First-principles data

| Crystal | Space group | Functional | DOS near EF (about ±0.2 eV) [states/eV per atom] | Average electron speed at the Fermi level [10⁵ m/s] |
|---|---|---|---|---|
| intermetallic ZrGa3 | I4/mmm, no. 139 | GGA-PBE | 0.287 | 7.220 |